Cu3Au-type TaIr$_{3}$, scandium replacing tantalum, 1 in 8 by LDA (remark: doubtful: it includes the strain energy of another functional's geometry) => substitution energy -0.31 eV
Ba$_{3}$VO$_{5}$ [No. 140], potassium replacing barium (10-fold site), 1 in 12 by SCAN+rVV10 (remark: doubtful: it includes the strain energy of another functional's geometry) => substitution energy 1.52 eV
BeCdGe2As4 [I-4], In substituting for Cd, 1 in 5 by HSE06 (remark: doubtful: it includes the strain energy of another functional's geometry) => substitution energy 0.53 eV
Hf4PtPd [P4/mmm], Zn substituting for Pt, 1 in 4 by optB88-vdW (remark: doubtful: it includes the strain energy of another functional's geometry) => substitution energy 1.90 eV
La4InCl5 [P-1], Se substituting for Cl (site 2 of 3), 1 in 20 by LDA (remark: doubtful: it includes the strain energy of another functional's geometry) => substitution energy 0.41 eV
Ti$_{2}$ZrMoC$_{4}$ [No. 160], lutetium replacing zirconium, 1 in 4 by MACE-MPA-0 (machine-learned potential) => substitution energy 0.77 eV
TiTa$_{2}$Si$_{2}$ [No. 127], aluminum replacing silicon, 1 in 12 by vdW-DF-cx (remark: doubtful: it includes the strain energy of another functional's geometry) => substitution energy 1.04 eV
Ga7AlSe6S2 [P3m1], Te substituting for S (next to 3 Ga), 1 in 6 by PET-OMat-S+D3(BJ) (machine-learned potential) => substitution energy 0.80 eV
La2Au4Ga3Si [C222], In substituting for Au (site 1 of 3), 1 in 12 by vdW-DF3-opt2 (remark: doubtful: it includes the strain energy of another functional's geometry) => substitution energy 0.38 eV
LaIrAl$_{3}$ [No. 107], gadolinium replacing lanthanum, 1 in 5 by r²SCAN => substitution energy 0.20 eV
Ga$_{5}$AlN$_{5}$As [No. 156], cadmium replacing gallium (site 1 of 5), 1 in 20 by r²SCAN+D3(BJ)-ATM (remark: doubtful) => substitution energy 1.49 eV
In$_{4}$P$_{2}$AsSb [No. 8], sulfur replacing arsenic (site 2 of 2), 1 in 4 by r²SCAN+D3(BJ) => substitution energy -0.05 eV